First-principles data

Pb₅SnS₄Se₂ (space group P1), +0.5% isotropic strain within the (001) plane | PBEsol (remark: doubtful: the k-mesh, or the interpolation on it, may be too coarse) | shortest Se nearest-neighbour distance 2.991 Å | longest Se–neighbour distance in the first coordination sphere 3.068 Å
ZrTiS₂Se₂ (space group Pm) | PBE+D3(BJ) | shortest Se nearest-neighbour distance 2.570 Å | longest Se–neighbour distance in the first coordination sphere 2.675 Å
AgGaSeTe (space group Cc) | PBEsol | shortest Se nearest-neighbour distance 2.442 Å | longest Se–neighbour distance in the first coordination sphere 2.607 Å
Ge₇Se₆Te (space group C2/m), under 4.5 GPa | r2SCAN (remark: doubtful) | shortest Se nearest-neighbour distance 2.725 Å | longest Se–neighbour distance in the first coordination sphere 2.802 Å
RbBSe₃ (space group P2₁/c) | r2SCAN | shortest Se nearest-neighbour distance 2.046 Å | longest Se–neighbour distance in the first coordination sphere 2.088 Å
Ti₃Se₂O₄ (space group C2) | PBE | shortest Se nearest-neighbour distance 2.410 Å | longest Se–neighbour distance in the first coordination sphere 2.423 Å
Sn2Ge2SSe2Te (space group Pm) | rev-vdW-DF2 | shortest Se nearest-neighbour distance 2.568 Å | longest Se–neighbour distance in the first coordination sphere 2.814 Å
WMo₃S₆Se₂ (space group Cm) | r2SCAN+D3(BJ) | shortest Se nearest-neighbour distance 2.520 Å | longest Se–neighbour distance in the first coordination sphere 2.527 Å
In₆Se₇ (space group P2₁/m) | PBEsol | shortest Se nearest-neighbour distance 2.650 Å | longest Se–neighbour distance in the first coordination sphere 3.093 Å
W2S3Se (space group Cm) | PBE+D3(BJ) | shortest Se nearest-neighbour distance 2.531 Å | longest Se–neighbour distance in the first coordination sphere 2.538 Å
Cd₃Hg₃S₄Se₂ (space group Cm) | PBEsol | shortest Se nearest-neighbour distance 2.618 Å | longest Se–neighbour distance in the first coordination sphere 2.653 Å
Bi₃Se₄Br (space group C2/m) | PBEsol | shortest Se nearest-neighbour distance 2.723 Å | longest Se–neighbour distance in the first coordination sphere 2.840 Å